r2SCAN gives SSb2Sn2Te4 in P-3m1, trigonal a heat of formation of -0.2 eV per atom.
r2SCAN gives CsPrS2 (cesium praseodymium sulfide) in R-3m, rhombohedral a heat of formation of -2.1 eV per atom.